formula, space group, theory, remark, complexity factor of the holes in HSE06, "hole mass in HSE06, in the lightest direction [mₑ]", "hole mass in HSE06, in the heaviest direction [mₑ]", "least vertical distance from the holes' band to the next, near its edge, in HSE06 [eV]", assured complexity factor of the holes in HSE06, assured density-of-states mass of the holes in HSE06 [mₑ]
hafnium tantalum nitride (HfTaN3), No. 62, HSE06, -, 1.1, 0.35, 1.14, 0.52, 1.1, 0.57
thulium silver telluride (TmAgTe2), No. 113, HSE06, without spin-orbit coupling, 1.0, 0.33, 0.43, 0.17, 1.0, 0.38
thallium copper hafnium selenide (Tl2Cu2Hf3Se8), No. 12, HSE06, -, 4.3, 0.21, 30.04, 0.22, 3.7, 1.04
copper indium gallium selenide (Cu3In2GaSe6), No. 5, HSE06, -, 1.1, 0.69, 0.84, 0.03, 1.1, 0.81
Cu2ZnSiS4, No. 7, HSE06, -, 1.3, 1.28, 2.13, 0.03, 1.0, 1.22
thorium ruthenium phosphide (ThRu2P2), No. 62, HSE06, -, 2.1, 0.60, 1.00, 0.12, 2.1, 1.26
InSiSe3, P-31m, HSE06, -, 6.6, 0.49, 1.71, 0.05, 6.6, 3.28
stannite Cu2BeSnS4, -, HSE06, -, 2.0, 0.73, 0.73, 0.02, 2.0, 1.18